{"formula": "TaNb3As2Bi2", "sg": "Pmm2", "case": "+4.5% uniaxial strain along [001], other dimensions held", "xc": "MACE-MPA-0 (machine-learned potential)", "strain energy per atom [meV/atom]": 17.76, "axial stress under uniaxial loading (tensile positive) [GPa]": 5.861}
{"formula": "PbCdF4", "sg": "#123", "case": "[110] axis strained uniaxially by +3%", "xc": "PW91", "CBM effective mass [m0]": 0.51}
{"formula": "chromous oxide", "sg": "#131", "xc": "DFT-PBEsol", "net magnetic moment μ [Bohr magnetons per atom]": 0.00}
{"formula": "rock-salt ZrN", "sg": "Fm-3m", "case": "+1.5% biaxial strain in the (110) plane", "xc": "DFT-r2SCAN", "lowest optical phonon frequency at Γ (imaginary shown as negative) [cm-1]": 446.1}
{"formula": "ordered Hg0.5Zn0.5Te", "sg": "#156", "case": "P3m1-ordered, unlike-pair fraction 33%", "xc": "DFT-PBE", "enthalpy of formation [eV/atom]": -0.29}
{"formula": "trisodium orthovanadate", "sg": "#121", "case": "+2.4% (001) biaxial strain", "xc": "DFT-r2SCAN", "static dielectric constant ε0": 5.4}
{"formula": "HfZrTa2O8", "sg": "#115", "xc": "DFT-PBE", "enthalpy of formation [eV/atom]": -2.87}
{"formula": "zinc monoselenide", "xc": "RPBE", "calculated direct gap Eg,dir [eV]": 1.226, "measured": "band gap 2.7 eV (zincblende, 298 K)"}
{"formula": "Ba2TiVO6", "sg": "P4/mmm", "case": "+1% uniaxial strain along [001]", "xc": "SevenNet-0 (machine-learned potential)", "atomic volume [Å3/atom]": 13.0}
{"formula": "NbReS4", "case": "nanosheet, biaxial in-plane strain ε = +2.4%", "xc": "DFT-PBEsol", "lowest optical phonon frequency at Γ (imaginary shown as negative) [cm-1]": 137.8}
{"formula": "rhombohedral BaTiO3", "sg": "R3m", "case": "+3% biaxial strain in the (0001) plane", "xc": "DFT-PBE", "calculated direct gap Eg,dir [eV]": 3.004, "measured": "unstrained BaTiO3 (tetragonal, P4mm): smallest direct gap 3.13 eV (single crystal, 298 K, from k^2 extrapolation, optical absorption edge)"}
{"formula": "Ag2GaAlO4", "sg": "P-6m2", "case": "-0.8% biaxial strain in the (10-10) plane", "xc": "DFT-PBE", "lattice parameter c [Å]": 24.69, "crystal density [g/cm^3]": 6.621, "average nearest-neighbor distance ⟨dNN⟩ [Å]": 2.005, "shortest Ag–neighbor distance in the first coordination shell [Å]": 2.101, "longest Ag–X distance (X = first-shell neighbor) [Å]": 2.106, "out-of-plane strain normal to (10-10) [%]": 0.494}